First-principles data

Within HSE06, the Mn_In defect in indium arsenide (InAs) (net charge: -1, number of unpaired electrons: 5) is found to have a d(Mn–As) for the 4 closest As atoms of 2.57 Å and a Mn–As stretching force constant for the 4 nearest As neighbors of 4.3 eV/Å².